Formula & Space group & Method & Lowest ω_opt(Γ) (< 0 if imaginary) [cm-1] \\
\hline
BaLa2Hg3 & No. 123 & HSE & 38.50 \\